First-principles data

Compound; Symmetry; Case; Method; Result
Na3CuO3; P42/mnm; -0.75% biaxial strain in the (110) plane; PBEsol; "unit-cell edge length a 9.150 Å; unit-cell parameter c 4.402 Å; mass density 3.254 g/cc; ⟨d_NN⟩ 2.011 Å; minimum distance from Cu to its nearest neighbors 1.821 Å; longest center-to-vertex distance in the Cu coordination polyhedron 1.874 Å"
Ta2Si3C5; I-4m2; -0.8% biaxial strain in the (001) plane; PET-OMAD-S (machine-learned potential); "strain energy 1.506 meV/atom; average of the two in-plane principal stresses (tension taken as positive) -2.578 GPa"
Ga₃In₃N₄Sb₂; #8; -; PBEsol; avg. NN distance at the N site (4 neighbors) 2.089 Å
AlB3N4; Imm2; -; HSE06@PBE; calculated E_gap 3.92 eV